Calculated properties

| Crystal | Symmetry | Method | Volumetric mass density [g/cm^3] | Signed distance to the hull of all other phases (positive above) [meV per atom] | Cohesive energy (E_coh) [eV per atom] |
|---|---|---|---|---|---|
| Ag3RhHfO5 | P-1, no. 2 | r²SCAN | 8.10 | 44 | 4.90 |